DFT results

DFT-r2SCAN gives an In atom (bonded to 6 O; to 5 O without the defect; 3.75 Å from the defect) at an O vacancy (charge +2; the missing O was bonded to 1 In, 1 Ga and 1 Zn; nearest metals Ga at 2.2 Å, In at 2.3 Å, Zn at 2.3 Å, Zn at 2.7 Å and Zn at 3.2 Å) in amorphous InGaZnO4 generated with a cooling rate of 3 K/ps (remark: such values missed their lab check, which had only other elements; a learned potential made the glass) a quadrupole coupling C_Q of ¹¹⁵In of 280 MHz and a field-gradient asymmetry η of 0.88.